tetragonal NbFeLaBaO₆ (I-4) by SCAN+rVV10 → volume 12.9 Å³/atom
orthorhombic Ni₂Pt₃GeSi₄ (Amm2) by rMS-RPBEl (remark: doubtful: it includes the strain energy of another functional's geometry) → E_f -0.33 eV/atom
Co (Fm-3m) by r2SCAN-L → magnetization M 1.70 μ_B/atom; vs experiment: saturation moment per atom = 1.7 μB (fcc, bulk phase value)
orthorhombic HgFeCd₂Te₄ (Pmm2) by PBEsol+DMFT → maximum long-time d-shell magnetic moment in the paramagnetic phase 3.844 Bohr magnetons, maximum short-time (τ = 0) d-shell moment 3.872 Bohr magnetons
TaVMoGa4 (I-4m2) by MS0 (remark: doubtful: it includes the strain energy of another functional's geometry) → E_f -0.18 eV/atom
Cd4Zn6TeS3Se6 (Pm) by DFT-PBEsol → a-axis lattice constant 7.067 Å, unit cell dimension b 4.084 Å, c 16.92 Å, ρ 5.285 g/cm3, average nearest-neighbor distance 2.436 Å, conventional-cell β 97.92 degrees
triclinic C₉H₈INO₂S (P-1), under 1.5 GPa by PET-MAD-S 1.6+D3(BJ) (machine-learned potential) → lowest ω_opt(Γ) (< 0 if imaginary) 47.32 cm⁻¹
orthorhombic MgHF (Pmn2₁) by GW (G0W0@PBE) → lowest photon energy hν with α ≥ 10 μm⁻¹ 8.539 eV, reflectivity R(λ = 589 nm) 3.838 %, optical constant n at 589 nm 1.487, optical extinction coefficient at a wavelength of 589 nm 0.000, optical constant n at 193 nm 1.641, optical extinction coefficient at a wavelength of 193 nm 0.000
orthorhombic Si₂CN₄ (Aea2), uniaxial ε_[010] = +1%, ε_⊥ = 0 by DFT-PBEsol → E_strain 1.877 meV atom⁻¹, uniaxial normal stress (compression negative) 4.490 GPa
trigonal lithium hexafluorostannate (Li₂SnF₆) (P321) by DFT-HSE06 → volume 11.7 Å³/atom
orthorhombic Pb₂NiBa (Cmcm), uniaxial strain ∥ [100]: +0.5% by DFT-PBEsol → volume 27.4 Å³/atom
cubic TaRb₂Br₆ (Fm-3m) by DFT-r2SCAN → isotropic Poisson ratio (VRH) 0.276, longitudinal acoustic velocity (polycrystalline average) 2.263 km s⁻¹, transverse acoustic velocity v_T in polycrystalline form 1.258 km s⁻¹, Debye temperature derived from elastic moduli 129.8 K